First-principles data

r2SCAN+rVV10 run on Cd2O3H2 (space group P-3m1) finished: calculated electronic band gap = 1.2 eV
r²SCAN run on TiFePt14 intermetallic (space group P4/mmm) finished: mean net atomic charge of Ti from Bader analysis = 1.70 e, mean net atomic charge of Fe from Bader analysis = 1.06 e, mean net atomic charge of Pt from Bader analysis = -0.20 e
r²SCAN run on Sr3Cu4As4 (strontium copper arsenide) (space group P-3m1) (remark: metallic, and in good metals electrons carry most of the heat) finished: Pugh's ratio B/G = 2.08, longitudinal elastic wave velocity (vl) = 4.37 km/s, transverse elastic wave velocity vt = 2.36 km/s, Debye velocity = 2.64 km/s, Debye temperature = 282 K, κ_min = 0.65 W m⁻¹ K⁻¹
r²SCAN run on Cu2MgO4 (space group Pbcm) finished: mean net atomic charge of Cu from Bader analysis = 1.31 e, mean net atomic charge of Mg from Bader analysis = 1.78 e, mean net atomic charge of O from Bader analysis = -1.10 e
r2SCAN+rVV10 run on Cs2TlPaS4 (cesium thallium protactinium sulfide) (space group P2/m) finished: elastic stiffness constant C11 = 54.9 GPa, elastic stiffness constant C12 = 18.6 GPa, elastic stiffness constant C13 = 18.7 GPa, elastic stiffness constant C22 = 68.0 GPa, elastic stiffness constant C23 = 21.9 GPa, elastic stiffness constant C33 = 62.6 GPa
r²SCAN run on RbH3Se2O6 (space group P2_12_12_1) finished: electron effective mass for density of states calculations = 9.0 m_0, conduction band effective density of states Nc at 300 K = 6.8e+20 cm⁻³, energy offset of the second conduction band from the first = 0.00 eV, effective hole mass = 6.8 m_0, mh* (DOS) = 7.8 m_0, effective density of states in the valence band at 300 K = 5.4e+20 cm⁻³
r²SCAN run on Ni2RhS4 (nickel rhodium sulfide) (space group P-1) finished: average volume of nickel atoms by Bader partitioning = 10.2 Å3, average volume of rhodium atoms by Bader partitioning = 14.0 Å3, average volume of sulfur atoms by Bader partitioning = 18.2 Å3
r²SCAN run on NaCdGaF6 (space group P-31c) finished: distance between the nearest gallium and fluorine atoms = 1.90 Å, distance between the nearest sodium and fluorine atoms = 2.24 Å, distance between the nearest cadmium and fluorine atoms = 2.25 Å
r²SCAN run on Sc6P5Se (space group C2/m) finished: Sc 3d electron count per atom (filled states) = 1.8, normalized first moment of the occupied Sc 3d projected density of states about EF = -3.18 eV, P 3p electron count per atom (filled states) = 4.1, normalized first moment of the occupied P 3p projected density of states about EF = -3.10 eV, Se 4p electron count per atom (filled states) = 4.7, normalized first moment of the occupied Se 4p projected density of states about EF = -4.48 eV
r²SCAN run on CaCuSe2O6 (space group C2/c) finished: distance between the nearest selenium and oxygen atoms = 1.66 Å, distance between the nearest copper and oxygen atoms = 1.93 Å, distance between the nearest calcium and oxygen atoms = 2.43 Å
r²SCAN run on ZnPt2Se3 (zinc platinum selenide) (space group P-3m1) finished: distance between the nearest platinum and selenium atoms = 2.46 Å, distance between the nearest zinc and platinum atoms = 2.68 Å
r²SCAN run on Y2Zr3Rh2 (space group C2/m) finished: real part of the dielectric constant at a wavelength of 633 nm = -2.8, imaginary part of the dielectric function at 633 nm = 22